Simulation summary

| formula | space group | case | method | remark | result |
|---|---|---|---|---|---|
| the reaction SiCl4* → SiCl3* + Cl* on Si-terminated TaSi2(10-12) precovered with 15.7 F per nm² | - | 1.53 nm² cell | r2SCAN+rVV10//rev-vdW-DF2 | the same calculation in rev-vdW-DF2 missed its lab check on clean surfaces' barriers; the surface itself rearranges; the layer rearranges into a lower form than its reference; the layer has a lower arrangement that the search missed; the barrier may be far too high, as the path may not begin at the reactant's lowest pose; counts from the reactant's rearranged layer; the top may be too high, as its layer is in a higher form than the reactant's; the search may have missed a lower arrangement of the layer; may include a further rebuilding of the surface | activation barrier from the adsorbed reactant 2.09 eV |
| BAs | F-43m, no. 216 | cadmium on the boron sublattice at the B-core 30° Shockley partial dislocation, Burgers vector 1/6⟨112⟩, line along ⟨110⟩, glide plane (111), core structure: glide set, with its core atoms paired along the line, one defect per 13.5 Å of line | DFT (r2SCAN) | not checked against measurements | transition level above the bulk valence band (0/-1, in the bulk) 0.16 eV |
| the reaction Mo(CH2CHCH2)Cp(CO)2* → Mo(CH2CHCH2)(CO)2* + (Cp)* on Mo(110) precovered with 1.1 (Cp) per nm² | - | 1.75 nm² cell | rev-vdW-DF2 | the saddle has no imaginary mode on a rigid slab; a lower path may have been missed; DFT didn't follow the whole path | Mo-C distance in the transition state (breaking bond) 2.52 Å; net Bader charge on the adsorbate in the transition state -3.32 e; zero-point correction to the forward barrier -0.13 eV |
| adsorbate-free MgO(100) | - | ordered monolayer of the carboxylic acid C13H26O2 (R-COOH → RCOO* + H*, R = dodecyl, H* on a surface anion), coverage 4.55 molecules nm⁻², 2 per surface cell | BEEF-vdW on rev-vdW-DF2 geometries | not checked against measurements | reaction energy per molecule (from the uncoated surface and the gas, negative if favourable) -2.07 eV |
| adsorbed SiHCl3 → adsorbed SiCl3 + adsorbed H on Co/Si-terminated CoSi(100) bearing 2.6 acac ligands per nm² | - | 1.56 nm² cell, acac: acetylacetonate | optB88-vdW//rev-vdW-DF2 | the same calculation in rev-vdW-DF2 missed its lab check on clean surfaces' barriers; a lower path may have been missed; DFT didn't follow the whole path | activation barrier from the adsorbed reactant 0.94 eV; energy of the transition state relative to the gas-phase reactant 0.25 eV |
| bulk Si (Fd-3m) containing Mn_Si defects at a site fraction of 0.781% (3.9×10²⁰ cm⁻³) | - | non-SOC calculation, ordered array of neutral impurities, host at its undoped r2SCAN lattice constants | DFT (r2SCAN) | not checked against measurements | dopant scattering potential for electrons (rms matrix element times cell volume, between states 0.58 Å⁻¹ apart and 0.04 eV from the band edge) 19 eV Å³ |
| thermal ALD of TiSi2 on Si/Ti-terminated C54-TiSi2(131) (axes a < b < c) from TiF4, then SiHCl3, then H2 | - | doses: 10 Pa for 2 s then 100 Pa for 10 s then 100 Pa for 10 s, with 5 s purges | a mean-field microkinetic model on optB88-vdW//rev-vdW-DF2 (worse than guessing on published processes) | this model missed its lab check; some by-products' volatility is assumed; etching; that may be false, as this functional puts deposition too far uphill; etching may be this functional's error | net Si growth per cycle (300 °C) -0.49 atoms/nm²; net Ti growth per cycle (300 °C) -0.25 atoms/nm² |
| 4H-SiC | P6_3mc, no. 186 | Ti–As complex (Ti_Si–As_Si), 4H polytype, charge 0, spin 1/2, on the hexagonal site of Si and the quasi-cubic site of Si, about Cs symmetry, nucleus: As with 4 C at 1.89 to 1.94 Å, part of the defect, 3.2 Å from the atom with the most spin | DD-PBE0 on HSE06 geometries | the isotropic part lacks core polarization | isotropic ⁷⁵As hyperfine coupling a 333 MHz; axial ⁷⁵As hyperfine coupling b (A∥ = a + 2b) 5.96 MHz |
| Ge-doped AlSb (F-43m, 5.4×10²⁰ cm⁻³, 3.12% of Al sites substituted) | - | periodically repeated neutral impurity, at the pure host's r2SCAN+rVV10 lattice constants, SOC not included | HSE06 on r2SCAN geometries | not checked against measurements | share of the conduction band edge on Ge 3.4 %; spin splitting of the conduction band edge (minority minus majority) 0.033 eV |
| Ge (Fd-3m) with V on 0.781% of the Ge sites (3.4×10²⁰ cm⁻³) | - | periodic array of neutral dopants, at the undoped r2SCAN lattice, no spin-orbit coupling, conduction band edge taken at L | LAK on r2SCAN geometries | not checked against measurements | number of free holes per dopant 1 |
| 5-layer stack of BN in Ab Ca Ab Bc Cb stacking | - | stacking listed bottom to top, anions in uppercase | optB86b-vdW | not checked against measurements; this method probably binds layers somewhat too strongly | interlayer binding energy (per interface) 25.49 meV/Å² |
| Co | P6_3/mmc, no. 194 | interstitial F (F_i), 1 bar F2 atmosphere, ferromagnetic host, assuming solid solution only with no compound formed | PBEsol on rescaled RPBE geometries | not checked against measurements | log10 of the solubility in F atoms per host atom (100 °C) -29.6; log10 of the solubility in F atoms per host atom (400 °C) -18.3; log10 of the solubility in F atoms per host atom (800 °C) -13.0 |
| Ga adatom on Cu(100) | - | - | r2SCAN+rVV10 | - | distance to the nearest Cu atom (at the easiest hop's saddle) 2.36 Å; height above the clean surface's outermost atom (at the easiest hop's saddle) 1.95 Å; Bader charge (at the easiest hop's saddle) 0.28 e; magnitude of its Hirshfeld spin moment (at the easiest hop's saddle) 0.00 μB |
| SiO2 on Si0.75Ge0.25(110) strained to Si | - | Si atom (bonded to 4 O at 1.58 to 1.76 Å; 2.4 Å from the defect's centre; 6.0 Å into the amorphous SiO2 from the other interface) at interstitial H (charge +1; 4.9 Å into the amorphous SiO2 from the interface) in a stack | PBEsol ΔSCF on HSE06 geometries | atoms' shifts narrowly missed their lab check; one small model of the interface; a final state kept from drawing electrons into an empty level; the frozen core made Si's shifts 12% too large in test molecules | core-level Si 2p binding-energy shift (relative to the same atom without the defect) 1.90 eV; initial-state part of the Si 2p shift (relative to the same atom without the defect) 1.95 eV; final-state (screening) part of the Si 2p shift (relative to the same atom without the defect) -0.05 eV |
| N replacing O near the interface between an Al2O3 overlayer and GaN(0001) | - | N-face (000-1) GaN/a-Al2O3 interface 2, site 4.6 Å into the Al2O3, bonded to 3 Al | hybrid DFT (HSE06) | one site in one model; this method missed its lab check | transition level above valence band of amorphous Al2O3 (0/-1) 2.68 eV; transition level below conduction band of amorphous Al2O3 (0/-1) 2.76 eV |
| amorphous Ga-Zn mixed oxide with a molar Ga-to-Zn ratio of 1:1 | - | Ga atom (bonded to 4 O at 1.83 to 1.89 Å), defect-free, melt-quenched sample 5 | DFT (r2SCAN) | such values missed their lab check; a learned potential made the glass | quadrupole coupling C_Q of ⁷¹Ga 22.9 MHz; field-gradient asymmetry η 0.47 |
| Mg3CdTe4 | P-43m | interstitial Al, an ordered alloy, with the pure elements as reservoirs | hybrid DFT (HSE06) | a lower state may be missing; not checked against measurements | formation energy with Fermi level in mid gap 1.91 eV; most stable charge with Fermi level in mid gap 1 e; formation energy with Fermi level at valence band top (charge +3) -1.71 eV; formation energy with Fermi level at valence band top (charge +1) 0.54 eV; formation energy with Fermi level at valence band top (charge -1) 5.52 eV |
| (In, Sb) co-doped anatase TiO2 (1 In_Ti + 1 Sb_Ti in 16 f.u.) | - | lowest-energy arrangement found, stress-free, space group Pm, axes of the ideal anatase cell with a ≤ b, single domain at 0 K, clamped strain | DFT (LDA) | the same calculation in r2SCAN+rVV10 missed its lab check; functionals disagree on whether it's polar; the cell is polar, so this may be a frozen ferroelectric's response | permittivity between fields of ±1 MV/cm (along a) 65.1; polarization induced by 1 MV/cm (along a) 5.67 μC/cm²; energy density stored at 1 MV/cm (along a) 2.39 J/cm³ |
| free-standing rutile (P42/mnm) SnO2(110) slab with 6 cation layers | - | 2×1 cell, bare, 1 Ge_Sn per 43 Å² cell, dopants in the outermost cation layer | one-shot HSE06 on r2SCAN+rVV10 orbitals and geometries | the same calculation in r2SCAN+rVV10 missed its lab check | segregation energy from the film's middle (negative if favorable) -0.136 eV per Ge |
| HfZrO4 | Pc | Si on Hf's site next to a vacancy of O, polar orthorhombic phase, Hf and Zr in alternate (001) planes, charge +1, spin 1/2, on the O site with 2 Hf and 2 Zr at a mean 2.19 Å, about C1 symmetry, nucleus: Zr with 6 O at 2.04 to 2.26 Å, 3.49 Å from the atom with the most spin | hybrid DFT (HSE06) | hardly checked against measurements for such a metal; this charge is never the stable one; much of the isotropic part may be the PAW potential's error; the isotropic part is numerically unsure by about 3 MHz; the orbital term is left out, and may be large; the isotropic part lacks core polarization | isotropic ⁹¹Zr hyperfine coupling a -54.2 MHz |
| NbN | Fm-3m, no. 225 | (110)[001] shear loading, all other σ_ij = 0 | DFT (r2SCAN) | in r2SCAN the structure is unstable, or nearly so, even before it's strained; past the peak, where the crystal may have given way | volume change (at 49% shear strain) 4.9 % |
| gas-phase ligand exchange Mo(N(CH3)2)4 + SiH2I2 → Mo(N(CH3)2)3I + SiH2IN(CH3)2 | - | - | PBE0-D3(BJ) on a saddle from the learned potential OrbMol-v2 | not checked against measurements; DFT didn't confirm this saddle | transition-state electronic energy relative to the separated reactants (singlet path, step 1 of 2) -9.4 kJ/mol |
| clean anatase-TiO2(101) slab | - | C atom (bonded to 3 H and Si; one of 3 alike) of intact adsorbed SiMe3(NMe2), adsorbed at a surface density of 0.86 × 10¹⁴ per cm² | HSE06 ΔSCF on r2SCAN+rVV10 geometries | its lab check passed, but had no case like this | core-level C 1s binding energy (from the vacuum level of the adsorbate-free surface, calibrated to one measured line) 289.88 eV |
| amorphous In-Ga-Zn oxide (In:Ga:Zn = 2:1:3) | - | In atom (bonded to 5 O; 3.70 Å from the defect) at interstitial H (charge -1; as H on metal; nearest metals Zn at 1.7 Å, Zn at 1.8 Å, Zn at 1.9 Å, Ga at 3.5 Å and In at 3.5 Å) | LAK on r2SCAN geometries | such values missed their lab check, which had only other elements; a learned potential made the glass; usually not the lowest form at this charge; includes a lasting rearrangement of the glass | quadrupole coupling C_Q of ¹¹⁵In 299 MHz |
| (101) surface of α-cristobalite SiO2 with a single-silanol density of 4.9 nm⁻² | - | C atom (bonded to H, 2 C and Al; one of 3 alike) of intact adsorbed Al(iPr)3, adsorbed at a surface density of 0.61 × 10¹⁴ per cm² | HSE06 ΔSCF on r2SCAN+rVV10 geometries | not checked against measurements | core-level C 1s binding-energy shift (relative to C bonded to H, 2 C and Al in gaseous Al(iPr)3) -0.86 eV |
| formation of solid rhodium from Rh(CH2CHCH2)(CO)2(g) and 3 HCOOH(g) with release of 8 CO(g) and 11/2 H2(g) | - | - | rev-vdW-DF2 | this method missed its lab check, putting depositions too far uphill | electronic reaction energy 8.44 eV; reaction free energy with each gas at 1 bar (200 °C) 0.87 eV; reaction free energy with each gas at 1 bar (300 °C) -0.41 eV; reaction free energy with each gas at 1 bar (400 °C) -1.68 eV |
| O(2×1)/W(110) (θ = 0.50 ML, threefold hollow) | - | reaction NH3 → NH2* + H* (dissociative adsorption), 1.13 nm² surface cell | transition-state theory on rev-vdW-DF2//r2SCAN+rVV10 | r2SCAN+rVV10 missed its lab check on barriers | log10 of the rate constant of crossing the barrier in s⁻¹ (from the adsorbed state, 400 °C) 5.6 |
| Sn at the Ru(0001)/bcc Ta(110) coincidence interface | - | one solute per 0.76 nm² of interface, lattice-matched at 6:5 surface cells with a 19.5° twist, mismatch strain of 0.2% and -1.8% taken up by Ta | DFT (r2SCAN) | this method missed its lab check; an idealized interface, with no sites tried inside the Ta; the conductor would break within itself first | Rice-Wang change in the work of separation per solute atom (negative if embrittling) (solute on the Ta fracture surface) -1.17 eV; change in the work of separation per area (solute on the Ta fracture surface) -0.25 J/m² |
| amorphous Ga-Zn mixed oxide with a molar Ga-to-Zn ratio of 5:1 | - | Ga atom (bonded to 5 O at 1.87 to 1.97 Å), defect-free, melt-quenched sample 3 | HSE06 on r2SCAN geometries | such values missed their lab check; a learned potential made the glass; the sign means little, as η is near 1 | quadrupole coupling C_Q of ⁷¹Ga -8.8 MHz |
| hexagonal La2O3 | P-3m1, no. 164 | substitutional Ni on the La site (Ni_La), charge 0, spin 3/2, about C3v symmetry, nucleus: La with 7 O at 2.36 to 2.77 Å, 3.93 Å from the atom with the most spin, mean of 6 alike | hybrid DFT (HSE06) | hardly checked against measurements for such a metal; the isotropic part lacks core polarization | principal ¹³⁹La hyperfine value (smallest in size) 4.50 MHz; principal ¹³⁹La hyperfine value (middle in size) 4.86 MHz; principal ¹³⁹La hyperfine value (largest in size) 8.67 MHz |
| thermal ALD of Ni on Ni(111) from Ni(Me-amd)2, then Al(CH3)3 | - | doses: 10 Pa for 2 s then 100 Pa for 10 s, with 5 s purges, Me-amd: N,N'-dimethylacetamidinate | a mean-field microkinetic model on RPBE//rev-vdW-DF2 (worse than guessing on published processes) | this model missed its lab check; the model has no sink for the precursor's carbon, so any that stays limits growth; no growth of Ni, with solid C favoured; that may be false, as this functional puts deposition too far uphill | net Ni growth per cycle (100 °C) 0.00 atoms/nm²; net Ni growth per cycle (200 °C) 0.00 atoms/nm² |
| perovskite-structured BaTiO3 | - | R3m phase, no external stress, a ≤ b ≤ c in pseudocubic notation | DFT-PBEsol | the same calculation in r2SCAN+rVV10 missed its lab check; the cell is polar, so this may be a frozen ferroelectric's response | soft-mode share of the ionic permittivity along a 0.25; soft-mode share of the ionic permittivity along b 0.25 |